rev-vdW-DF2 gives WMoS2Se2 in P3m1 a formation enthalpy of -0.8 eV/atom. DFT (PBEsol) gives Fe2Co7Pt in P3m1 (remark: doubtful: it includes the strain energy of another functional's geometry) a formation enthalpy of 0.1 eV/atom. DFT (PBEsol) gives TiCoCu2Al8 in P422 a formation enthalpy of -0.2 eV/atom. DFT (PBE) predicts that AuCoZr4 in I422 has a formation enthalpy of -0.3 eV/atom.